| compound | case | functional | remark | result |
|---|---|---|---|---|
| melt-quenched amorphous InGaZnO4 (quench rate 270 K/ps) | O atom (bonded to 1 In, 1 Ga and 2 Zn; 3.77 Å from the defect) at an O vacancy holding one H (charge -1; as H on metal; the missing O was bonded to 1 In, 1 Ga and 2 Zn; nearest metals Ga at 1.9 Å, In at 2.2 Å, Zn at 2.2 Å, Zn at 2.7 Å and Zn at 3.6 Å) | LAK on r2SCAN geometries | such values missed their lab check; a learned potential made the glass; it may ionize in a larger cell; metals trap two of the electrons, and in HSE06 such forms are almost never as stable as charge +1 | ¹⁷O quadrupole coupling C_Q (eQV_zz/h) -2.38 MHz |
| non-crystalline In–Ga–Zn oxide with [In]:[Ga]:[Zn] = 2:1:1 | O atom (bonded to 3 In and 1 Ga at 1.92 to 2.42 Å), pristine, quenched model 2 | r2SCAN | such values missed their lab check; a learned potential made the glass | ¹⁷O quadrupole coupling C_Q (eQV_zz/h) 1.36 MHz; asymmetry parameter of the nuclear quadrupole interaction 0.85 |
| non-crystalline In–Ga–Zn oxide with [In]:[Ga]:[Zn] = 1:1:2 | O atom (bonded to 2 In and 1 Ga; 3.17 Å from the defect) at an O vacancy holding one H (charge +1; as H on metal; the missing O was bonded to 1 In, 1 Ga and 2 Zn; nearest metals Zn at 1.9 Å, Zn at 1.9 Å, In at 2.3 Å, Ga at 2.9 Å and Ga at 3.6 Å) | r2SCAN | such values missed their lab check; a learned potential made the glass | ¹⁷O quadrupole coupling C_Q (eQV_zz/h) 4.74 MHz; asymmetry parameter of the nuclear quadrupole interaction 0.41 |
| amorphous In-Ga-Zn oxide (In:Ga:Zn = 1:3:2) | O atom (bonded to 2 Ga and 1 Zn; 2.56 Å from the defect) at an O vacancy holding one H (charge -1; as H on metal; the missing O was bonded to 1 Ga and 3 Zn; nearest metals Ga at 1.6 Å, Zn at 1.6 Å, Ga at 2.0 Å, Ga at 3.2 Å and Ga at 3.3 Å) | LAK on r2SCAN geometries | such values missed their lab check; a learned potential made the glass; it may ionize in a larger cell; metals trap two of the electrons, and in HSE06 such forms are almost never as stable as charge +1 | ¹⁷O quadrupole coupling C_Q (eQV_zz/h) 3.92 MHz |
| non-crystalline In–Ga–Zn oxide with [In]:[Ga]:[Zn] = 1:2:1 | O atom (bonded to 1 Ga and 2 Zn; 3.22 Å from the defect) at an O vacancy (charge +2; the missing O was bonded to 1 In and 2 Ga; nearest metals Ga at 2.1 Å, In at 2.4 Å, Ga at 2.5 Å, Ga at 3.2 Å and Ga at 3.4 Å) | LAK on r2SCAN geometries | such values missed their lab check; a learned potential made the glass | ¹⁷O quadrupole coupling C_Q (eQV_zz/h) 3.60 MHz |
| non-crystalline In–Ga–Zn oxide with [In]:[Ga]:[Zn] = 2:2:1 | O atom (bonded to 1 In, 2 Ga and 1 Zn at 1.84 to 2.24 Å), pristine, quenched model 8 | r2SCAN | such values missed their lab check; a learned potential made the glass | ¹⁷O quadrupole coupling C_Q (eQV_zz/h) -3.05 MHz; asymmetry parameter of the nuclear quadrupole interaction 0.63 |